The band of the Si-O stretch of O bonded to two Hf and Si (mixed with the skeletal bend at Si bonded to three C and O; one mode per cell) at the reacting site after the step SiMe3(NMe2) → SiMe3* + NMe2* on clean (-111) surface of HfO2 in the monoclinic phase (simulation cell of 1.3 nm²) was studied in GGA-PBEsol (remark: the product may have lower forms), where its mean bond length ⟨r⟩ of the stretching bonds equals 1.676 Å.

Within GGA-PBEsol, the band of the Si-H stretch of SiH bonded to three Si (one mode per cell) at the reacting site after the step PH3(g) → PH2* + H* (at the two atoms of one dimer (bare Si and bare Si)) on pristine Si(001)(2×1) (simulation cell of 2.4 nm²) (remark: the product may have lower forms) is found to have a mean bond length ⟨r⟩ of the stretching bonds of 1.506 Å.

The band of the O-H stretch of hydrogen-bonded OH bonded to Si (one mode per cell) at the reacting site before the step O-H* + (O)2HfCl2* → (O)3HfCl* + HCl (earlier: HfCl4 binds at O-H and loses Cl as HCl, then the grafted group loses Cl as HCl to another O-H) on amorphous SiO2 surface model (OH coverage = 4.1 nm⁻²) (simulation cell of 1.5 nm²) was studied in GGA-PBEsol (remark: one small patch, and a learned potential made the glass), where its mean bond length ⟨r⟩ of the stretching bonds equals 0.986 Å.

Within r2SCAN+rVV10, the band of the symmetric C-H stretch of CH2 bonded to C and Si (one mode per cell) at the reacting site after the step N-H* + Si(nPr)Cl3 → N-Si(nPr)Cl2* + HCl on (0001)-oriented β-Si3N4 with 6.0 NH2 and 6.0 NH surface species per nm² (simulation cell of 1.5 nm²) (remark: the product may have lower forms) is found to have a mean bond length ⟨r⟩ of the stretching bonds of 1.099 Å and a Cartesian interatomic force constant along the bond of 28.6 eV/Å².

Within r2SCAN+rVV10, the band of the O-H stretch of weakly hydrogen-bonded OH bonded to two Al (mixed with the O-H stretch of hydrogen-bonded OH bonded to two Al; one mode per cell) at the reacting site after the step O-H* + SiMe3Cl → O-SiMe3* + HCl on hydroxylated α-Al2O3(0001) slab bearing 15.3 bridging OH per square nanometer of surface (simulation cell of 1.4 nm²) (remark: the product may have lower forms) is found to have a mean bond length ⟨r⟩ of the stretching bonds of 0.958 Å, a Cartesian interatomic force constant along the bond of 50.3 eV/Å², a contribution of the assigned motion to the band of 78 % and a H···C hydrogen-bond length of 2.30 Å.